rev-vdW-DF2 gives the reaction dmbd* + O* → CH3C(CH)C(CH2)CH3* + OH* on Ru(10-15) (dmbd: 2,3-dimethylbutadiene) (remark: not checked against measurements) an energy change of the surface reaction, each species adsorbed on its own of 0.56 eV.
rev-vdW-DF2 gives the surface reaction between Zn(C2H5)2* and MoF5* giving Zn(C2H5)2F* and MoF4* on molybdenum (110) (remark: this method puts whole depositions too far uphill; a bond is so stretched that an adsorbate may be little more than its pieces) an energy change of the surface reaction, each species adsorbed on its own of -0.42 eV.
r2SCAN on r2SCAN+rVV10 geometries predicts that the reaction Si-O + NH3 → Si-NH2 + H-O of one molecule with one Si-O bond in a-SiOₓ (x = 1.75, Si40O70 model) (one typical site, bond length 1.63 Å, attacked Si bound to 3 O and 1 Si, leaving O bound to 2 Si with a bond angle of 147°) (remark: the same calculation in r2SCAN+rVV10 missed its lab check on reaction energies; the glass is a bond-switching model; other bonds change too; the attacked bond doesn't fully break) has an energy of the product minus that of the free molecule plus the empty glass of 1.32 eV.
r2SCAN+rVV10//rev-vdW-DF2 gives Mo(NH2)(OH)* → Mo(NH)(OH)* + H* on the Mo/N-terminated β-Mo2N(001) surface (remark: this method puts whole depositions too far uphill; the program warned about an electronic state) an energy change of the surface reaction, each species adsorbed on its own of -0.16 eV.
optB88-vdW//rev-vdW-DF2 gives the reaction Ir(chd)* → Ir(cyclo[CH2CHCHCHCHCH])* + H* on Ir(211) (chd: 1,3-cyclohexadiene) (remark: this method puts whole depositions too far uphill) an energy change of the surface reaction, each species adsorbed on its own of -0.50 eV.
rev-vdW-DF2 predicts that cyclo[CH2CH2CH2CH2CH2]* ⟶ cyclo[CH2CH2CH2CH2CH]* + H* on Al3Ti(110) with Al termination (remark: not checked against measurements) has an energy change of the surface reaction, each species adsorbed on its own of 0.53 eV.
optB88-vdW//rev-vdW-DF2 gives the reaction BC* → B* + C* on Si-terminated PtSi(011) (axes b < a < c) (remark: not checked against measurements; the surface itself rearranges) an energy change of the surface reaction, each species adsorbed on its own of 1.55 eV.
r2SCAN+rVV10//rev-vdW-DF2 gives CHNH* → CNH* + H* on Cu(111) (remark: not checked against measurements) an energy change of the surface reaction, each species adsorbed on its own of 0.12 eV.
rev-vdW-DF2//r2SCAN+rVV10 gives the reaction SiMe2(tBu)(NMe2) → C8H20NSi* + H* (by C-H scission, with the H going to the surface's N; SiMe2(tBu)(NMe2) = (tert-butyl)(dimethylamino)dimethylsilane) on bare TiN(100) (1.16 nm² cell) (remark: not checked against measurements) an energy change of reaction from isolated reactants to adsorbed products of 0.11 eV.
rev-vdW-DF2//r2SCAN+rVV10 gives the reaction N-H* + Ru(tmm)(CO)3 → N-Ru(CO)3(tmm·H)* (Ru(tmm)(CO)3 = tricarbonyl(trimethylenemethane)ruthenium) on amorphous Si3N4 with 4.3 F and 4.3 NH per nm² (1.16 nm² cell) (remark: not checked against measurements; its edge-sharing tetrahedra may be unusually reactive; one patch of a glass that a learned potential made; the slab has a lower form) an energy change of reaction from isolated reactants to adsorbed products of -0.27 eV.
RPBE//rev-vdW-DF2 gives the reaction SiHCH3* → SiCH3* + H* on Si-terminated C54-TiSi2(111) (remark: not checked against measurements) an energy change of the surface reaction, each species adsorbed on its own of 0.08 eV.
rev-vdW-DF2 gives SiClF(ads) → SiCl(ads) + F(ads) on Si-terminated IrSi(011) (axes b < a < c) (remark: not checked against measurements) an energy change of the surface reaction, each species adsorbed on its own of 0.06 eV.
HSE06-D3(BJ)//r2SCAN+rVV10 predicts that the reaction Ru(tmm)(CO)3 → Ru(tmm)(CO)2* + CO (Ru(tmm)(CO)3 = tricarbonyl(trimethylenemethane)ruthenium) at a full inhibitor layer of (dimethylamino)trimethylsilane (bound by SiMe3(NMe2) + H* → SiC3H9* + C2H7N; 2.5 per nm²) on amorphous Si2N2O (1.7 NH2/nm², 3.4 OH/nm², 3.4 NH/nm²) (supercell area of 1.18 nm²) (remark: not checked against measurements; a spectator ligand has slipped on or left its metal; its edge-sharing tetrahedra may be unusually reactive; one patch of a glass that a learned potential made; the slab has a lower form) has an energy change of reaction from isolated reactants to adsorbed products of 2.10 eV and a reaction energy between isolated reactants and isolated products of 2.24 eV.
r2SCAN+rVV10//rev-vdW-DF2 gives CH2C(CH2)N* dissociation to CH2CN* + CH2* on Si-precovered NiSi(111) (Ni/Si termination, 13.0 Si adatoms nm⁻²) (A = 1.16 nm²) (remark: not checked against measurements) an energy change of the surface reaction, each species adsorbed on its own of 0.09 eV.
RPBE//rev-vdW-DF2 gives SiCl2F* dissociation to SiCl2* + F* on Ni-terminated δ-Ni2Si(100) (cell axes ordered b < a < c) (remark: not checked against measurements) an energy change of the surface reaction, each species adsorbed on its own of 0.65 eV.
RPBE//rev-vdW-DF2 gives the reaction CH3NH* → CH3N* + H* on Si-terminated ZrSi2(021) (axes c < a < b) (remark: not checked against measurements) an energy change of the surface reaction, each species adsorbed on its own of 0.05 eV.